First-principles data

We ran r²SCAN+rVV10 on the reaction Hf(NEtMe)4 → C12H31HfN4* + H* (by C-H scission; Hf(NEtMe)4 = tetrakis(ethylmethylamido)hafnium) on clean Ru(0001) (cell footprint 1.01 nm²) (remark: crowded by its periodic images) and found that its transition-state Bader charge of the reacting Ru atom is 0.04 e, its transition-state Bader charge of the reacting C atom is 0.24 e and its transition-state Bader charge of the reacting H atom is -0.05 e.